Calculated properties

| Crystal | Method | Remark | Result |
|---|---|---|---|
| rhombohedral Bi(0001) grown on hexagonal WS₂(0001) | r2SCAN+rVV10 | this method failed a lab check: work of separation | work of interfacial separation 0.29 J/m^2 |
| Sb₂AsS₂ in bilayer form | r2SCAN+rVV10 | - | interlayer separation energy 0.491 J/m^2; tangential stiffness 27.2 GPa/nm; gap between the layers' outermost nuclei 2.514 angstrom |
| Pd(001) in contact with GeO₂(0001) (quartz type) | r2SCAN+rVV10 | this method failed a lab check: a work of adhesion's change between two substrates | work of separation (WoS) 0.53 J/m^2; adhesion energy W_ad (capped at twice the metal's surface energy) 0.53 J/m^2; contact angle (CA) 138 ° |
| β-Mo₂N(101) grown on GaSe(0001) [P6₃/mmc] | r2SCAN+rVV10 | this method failed a lab check: work of separation | work of interfacial separation 1.42 J/m^2 |
| monoclinic Ga₄GeO₈(001) grown on cubic InP(110) | r2SCAN+rVV10 | - | work of interfacial separation 0.74 J/m^2; minimum distance across the interface d_min 1.66 angstrom; interfacial dipole energy 0.78 eV |
| Be(0001) in contact with B-terminated aluminium diboride-type ZrB₂(0001) | r2SCAN+rVV10 | - | work of separation (WoS) 4.00 J/m^2; adhesion energy W_ad (capped at twice the metal's surface energy) 3.99 J/m^2; contact angle (CA) 0 °; equilibrium interface separation d_eq 1.63 angstrom |
| CoBr₂ in bilayer form | r2SCAN+rVV10 | - | interlayer separation energy 0.214 J/m^2; tangential stiffness 10.3 GPa/nm; gap between the layers' outermost nuclei 3.254 angstrom |
| marcasite-type CuSe₂(101) grown on hexagonal LaGa₂(10-12) | r2SCAN+rVV10 | - | work of interfacial separation 2.63 J/m^2; minimum distance across the interface d_min 2.49 angstrom; contact potential difference 2.51 eV |
| Al3Sc(111) on SrHfO3(001) (orthorhombic perovskite structure) | r2SCAN+rVV10 | this method failed a lab check: a work of adhesion's change between two substrates | work of separation (WoS) 1.33 J/m^2; adhesion energy W_ad (capped at twice the metal's surface energy) 1.33 J/m^2; contact angle (CA) 97 ° |
| Re(0001) in contact with Si-terminated FeSi-type CoSi(111) | r2SCAN+rVV10 | - | work of separation (WoS) 4.34 J/m^2; adhesion energy W_ad (capped at twice the metal's surface energy) 4.34 J/m^2; contact angle (CA) 69 °; equilibrium interface separation d_eq 1.62 angstrom |
| orthorhombic Rb₂Se₃(110) grown on SnSe(100) [Pnma] | r2SCAN+rVV10 | - | work of interfacial separation 0.27 J/m^2; minimum distance across the interface d_min 3.06 angstrom; interfacial dipole energy -0.73 eV |
| hexagonal Hf(0001) grown on tetragonal YSi₂(001) | r2SCAN+rVV10 | - | work of interfacial separation 3.72 J/m^2; minimum distance across the interface d_min 2.59 angstrom; contact potential difference 0.10 eV |
| P-3m1 Ge2Sb2Te5(0001) on R-3c Ga2O3(0001) | r2SCAN+rVV10 | - | work of interfacial separation 0.42 J/m^2; minimum distance across the interface d_min 2.90 angstrom; interfacial dipole energy -0.98 eV |
| Al(001) in contact with C40-type TaSi₂(0001) | r2SCAN+rVV10 | - | work of separation (WoS) 3.04 J/m^2; adhesion energy W_ad (capped at twice the metal's surface energy) 2.39 J/m^2; contact angle (CA) 0 °; equilibrium interface separation d_eq 2.11 angstrom |
| cubic YPd₃(100) grown on hexagonal PrBr₃(10-11) | r2SCAN+rVV10 | this method failed a lab check: work of separation | work of interfacial separation 0.80 J/m^2 |
| tetragonal MoSi₂(001) grown on tetragonal Tb₂O₂Te(103) | r2SCAN+rVV10 | this method failed a lab check: work of separation | work of interfacial separation 1.46 J/m^2 |